Simulation summary

rVV10 predicts that trigonal Sn₃VS₇Te (P3m1) has an E_f of -0.52 eV/atom.
HSE06 predicts that HfNb2Au (P4/mmm) has an E_f of -0.01 eV/atom.
optB86b-vdW predicts that monoclinic Al₅P₃As₂ (Cm) (remark: doubtful: it includes the strain energy of another functional's geometry) has an E_f of -0.59 eV/atom.
WC gives tetragonal CdZnSe₂ (I-42d) (remark: doubtful: it includes the strain energy of another functional's geometry) an E_f of -0.60 eV/atom.
PET-OMAD-S (machine-learned potential) gives Zr3Ti2Zn (P4/mmm) an E_f of -0.06 eV/atom.
r2SCAN gives rhombohedral AcGaF₆ (R-3m) an E_f of -3.74 eV/atom.
r2SCAN gives I-Cu₂WS₄ (I-42m) (remark: doubtful: it includes the strain energy of another functional's geometry) an E_f of -0.55 eV/atom.
r2SCAN gives Mg2CuAu4 (I4/mmm) an E_f of -0.34 eV/atom.